Computed values

## GaBrI + Br⁻ channel of DEA to gaseous GaBr₂I
PBE0-D3(BJ)//ωB97X-D3(BJ) results
remark: not checked against measurements
thermodynamic energy threshold E_thr at 0 K: 0.15 eV

## the gas-phase dissociative ionization e⁻ + nOctSH → CH3CH2CH2CH2CH2CH2CH2CH2 + SH⁺ + 2 e⁻, parent molecule: 1-octanethiol
B2GP-PLYP-D3(BJ)//ωB97X-D3(BJ) results
remark: not checked against measurements
thermodynamic energy threshold E_thr at 0 K: 13.35 eV